DFT results

1. trigonal Sn2BeCd3Se6 in P3m1: PET-MAD-S 1.6 (machine-learned potential) lowest optical phonon frequency at Γ (imaginary shown as negative) -31.55 cm-1
2. Zr2Si in I4/mcm, +2.4% uniaxial strain along [110]: TPSS DOS within ~0.2 eV of EF 0.507 states/eV per atom
3. cubic LaMn2 in Fd-3m: PBEsol+DMFT (remark: not the ground state) maximum long-time d-shell magnetic moment in the paramagnetic phase 3.557 μB, largest instantaneous d-shell magnetic moment 3.706 μB
4. monoclinic InGaAlTe3 in Cm, +1.6% equibiaxial strain in (001): r2SCAN+D3(BJ) computed Eg 1.43 eV
5. tetragonal CdZr2Mo in P4/mmm: DFT-PBEsol DOS within ~0.2 eV of EF 0.843 states/eV per atom
6. hexagonal LaCuPb in P63mc: DFT-HSE06 E_form -0.59 eV/atom
7. Sc4Ag4Te7Se in R3m: PET-OMAD-S (machine-learned potential) (remark: without LO-TO splitting) maximum zone-center phonon frequency (no LO-TO splitting) 239 cm-1
8. scheelite-type LuAsO4: DFT-HSE06 E_form -2.48 eV/atom
9. trigonal CdZn5SSe5 in P3m1, -0.8% uniaxial strain parallel to [11-20]: DFT-r2SCAN effective mass of electrons 0.13 mₑ
10. rhombohedral Pt6In8Si in R-3: DFT-r2SCAN E_form -0.57 eV/atom
11. tetragonal Pb2Mo2NO5 in P4/mmm: vdW-DF3-opt1 V/N 12.6 Å3/atom
12. trigonal ordered Ba0.5Sr0.5Co2O4 in P-3, +1.5% uniaxial strain parallel to [0001]: BLYP maximum site-projected spin moment 2.134 μB